{"compound": "TaW5", "space_group": "C2/m", "system": "(110) surface, 6.0 Å film", "method": "HSE", "electron work function [eV]": 4.15}